First-principles data

r2SCAN+rVV10 predicts that InAlS2 (I-42d) has a hole mass (harmonic mean over directions) of 0.513 m_e and an energy relative to the I4/mcm structure of 141.8 meV/atom. rVV10 gives monoclinic C₁₀H₈N₂S₂ (#14) (at 1 GPa) a calculated smallest direct gap of 2.776 eV.